## beta1-Cu$_{3}$Al in Fm-3m, #225, Ga replacing Al (Ga$_\text{Al}$), on 1 of 8 sublattice sites
r2SCAN meta-GGA results
density of states within about 0.4 eV of the Fermi level: 0.263 states/eV per atom

## Mg2Sc6O in Fm-3m, Mn substituting for Mg, 1 in 8
HSE06 hybrid DFT results
density of states within about 0.4 eV of the Fermi level: 0.619 states/eV per atom
spin polarisation near the Fermi level: 7.84 %
net spin moment of the cell: 0.986 μB
largest spin moment on one atom: 4.395 μB

## La$_{4}$SnAsS$_{2}$ in P2/m, #10, neutral H interstitial defect (H$_\text{i}$), 32-atom host supercell
HSE06 hybrid DFT results
density of states within about 0.4 eV of the Fermi level: 0.239 states/eV per atom

## Y4Mn3Re3Ni2Si8 in I-42m
HSE06 hybrid DFT results
density of states within about 0.4 eV of the Fermi level: 0.347 states/eV per atom
spin polarisation near the Fermi level: -10.26 %
largest spin moment on one atom: 4.013 μB
energy of mixing from Y2Mn3NiSi4 and Y2Re3NiSi4 in the P-4m2 structure: -9.925 meV/atom